Formula	Space group	System	Method	Remark	Result
carbon-depositing step CHC* → CH* + C* on the (111) face of molybdenum	-	-	rev-vdW-DF2	this method missed its lab check	barrier height from the adsorbed reactant to the transition state 1.37 eV
ZnInGaO4	R3m	As on Ga's site, ordered model, neutral, 1e20 defects/cm³, averaged over directions	HSE06 (partly with r²SCAN force constants) + T-matrix and Boltzmann transport	the same calculation in r2SCAN missed its lab check; the real, disordered material conducts heat much less well	phonon thermal conductivity at 300 K with the defect's mass mismatch but unchanged force constants 25.4 W m-1 K-1; κ_lat at 300 K with the defect modeled as a pure force-constant perturbation 17.4 W m-1 K-1
rhodium monosilicide	Pnma	migration of the N interstitial, rate-limiting transition state for 3D diffusion, N with 2 Si and 2 Rh neighbors	DFT-r2SCAN	rough, from a coarse k-mesh	trace of the relaxation volume tensor 8.8 Å³
MoCl5 adsorbed on the clean InP(110) surface	-	molecularly adsorbed at 0.68 per nm²	r²SCAN+rVV10	partly dissociated, with a bond stretched by over 18%	shortest adsorbate–surface Cl–In distance 2.54 Å; shortest adsorbate–surface Mo–P distance 2.44 Å; maximum adsorption-induced Mo–Cl bond length change 0.442 Å